Calculated properties

r2SCAN + T-matrix and Boltzmann transport predicts that substitutional Ir on the Ga site in β-gallium(III) oxide (octahedral Ga position, charge q = 0, defect density 1e20 cm⁻³) (remark: this method missed its lab check) has an average phonon-defect scattering rate at 1.5 THz due to force-constant changes only of 0.48 ns⁻¹, an average phonon-defect scattering rate at 2 THz due to force-constant changes only of 1.7 ns⁻¹, an average phonon-defect scattering rate at 3 THz due to force-constant changes only of 6.9 ns⁻¹, an average phonon-defect scattering rate at 4 THz due to force-constant changes only of 24 ns⁻¹ and an average phonon-defect scattering rate at 6 THz due to force-constant changes only of 46 ns⁻¹.